First-principles data

Task: estimate the HSE06 result for Ba24 C1 O40 Sn7 [I4̄m2].
Answer: E_form -2.3 eV atom⁻¹

Q: What does r²SCAN give for N2 Se1 Zr2 [P6₃/mmc]?
A: The E_form is -1.9 eV atom⁻¹.

Task: estimate the HSE06+D3 result for Cu2 Se3 Si1 Te1 Zn1 [P1].
Answer: E_form -0.4 eV atom⁻¹

Q: What does r²SCAN give for Co3 Na1 O6 [C2/m]?
A: The E_form is -1.3 eV atom⁻¹.